Simulation summary

| Compound | Space group | Case | Functional | Remark | Result |
|---|---|---|---|---|---|
| Mn3ReN4 | P-43m, no. 215 | - | r²SCAN | - | volume per atom 12.0 Å³ per atom |
| Mn2NiCu | I4/mmm | (101) surface | r²SCAN | - | vacuum work function 4.05 eV |
| TcAu2Tl5 | I4/mcm, no. 140 | - | r²SCAN | - | calculated E_gap 0.00 eV |
| MgZn3S4 | C2, no. 5 | - | r²SCAN | - | shear modulus μ 42 GPa; elastic modulus 108 GPa |
| VCrGe2 | P4mm, no. 99 | - | r²SCAN | - | heat of formation 0.01 eV atom⁻¹ |
| MoMnSi | Pnma, no. 62 | - | r²SCAN | - | highest magnetic moment on any atom 2.91 μB; magnetization 0.00 T; absolute value of the spin polarization at E_F 0.00 %; ferromagnetic stabilization energy relative to the lowest competing magnetic order -80 meV per magnetic atom |
| PrB2O4Cl | P-1, no. 2 | - | r²SCAN+rVV10 | 4f moments left out | magnetic moment per atom 0.00 Bohr magnetons per atom |
| Cu7MgRh6O14 | P-1, no. 2 | - | r²SCAN | - | calculated E_gap 0.48 eV |